Simulation summary

Compound  Symmetry  Case  Theory  Remark  Result
In5AlP3As3  P1  Sb substituting for P (site 3 of 3), 1 in 6  PBEsol  -  substitution energy E_sub 0.71 eV
InSeS  P2_1/c  In-site Hg, 1 out of 8  PET-OMAD-S (machine-learned potential)  -  substitution energy E_sub 1.56 eV
MoW4NbC6  P-6m2  neutral vacancy on the W sublattice (site 2 of 2), 48 atoms/cell  SG4  -  density of electronic states g(E) within roughly 0.4 eV on either side of the Fermi level 0.289 states/eV per atom
Al3LaS6  R3  -  OFR2  -  atomic volume 19.2 Å³ per atom
TaGeTe4  Cmc2_1  -  rVV10  -  atomic volume 29.5 Å³ per atom
ordered ZnS0.25Te0.75  I-42m  -  PET-MAD-S 1.6 (machine-learned potential)  -  bulk modulus 52 GPa
BiZr8  I4/mmm  neutral vacancy on the Zr sublattice (next to 1 Bi and 11 Zr), 27 atoms/cell  PBEsol  -  density of electronic states g(E) within roughly 0.4 eV on either side of the Fermi level 1.182 states/eV per atom
CdAs2 (010) surface  Pna2_1  8.5 Å thick film  PBEsol  -  specific surface energy 0.68 J m-2
GaAlPAs  Pmm2  -  HSE06  -  calculated max. energy gap near EF 1.909 eV; calculated HOMO-LUMO gap 1.909 eV
SnGa2Mn2 (10-10) surface  P-3m1  3.8 Å thick film  PET-OMat-S (machine-learned potential)  -  specific surface energy 1.19 J m-2
RhNb5Ta4 (110) surface  P4/mmm  9.2 Å thick film  r2SCAN+rVV10  -  work function Φ 4.68 eV
Cd3Mg3SSe5  Cm  -  r2SCAN  -  atomic volume 26.9 Å³ per atom
SnHfSc  -  slab cut parallel to the (100) plane, ~8 Å slab cut parallel to {110} of the tetragonal parent structure, with Zr occupying the outermost Sc sites  r2SCAN  -  density of electronic states g(E) within roughly 0.2 eV on either side of the Fermi level 1.014 states/eV per atom
Al4Ti2Sc  I4/mmm  neutral Sc self-interstitial, 28-atom supercell, referenced to the pure elements  r2SCAN+D3(BJ)-ATM  -  energy of formation 2.26 eV
Bi4S5Se  C2/m  (010) surface, 6.1 Å film  LDA  doubtful: it includes the strain energy of another functional's geometry  specific surface energy 0.45 J m-2
SnCa2Te3 (11-20) surface  P-3m1  4.5 Å thick film  HSE06  -  specific surface energy 0.33 J m-2